Crystal, Space group, Functional, Result
InMgAgTe3, Cm, r2SCAN+rVV10, conduction-band effective mass 0.14 m₀
TaLa2LiO6, R-3, HSE06, formation energy from the elements -3.21 eV/atom
Pt2YbSr2, P-3m1, r2SCAN, average volume per atom 27.6 A^3/atom
Tc2NbHf3Ge3, Amm2, r2SCAN, Allen-Dynes logarithmic average frequency ω_ln calculated with the r2SCAN functional 13.6 meV; London magnetic penetration depth of the defect-free crystal from r2SCAN 94 nm; coherence length ξ of the defect-free superconductor calculated with the r2SCAN functional 44 nm; superconducting gap variation over the Fermi surface (r2SCAN) 61 %; λ⟨ω²⟩ (r2SCAN) 198 meV²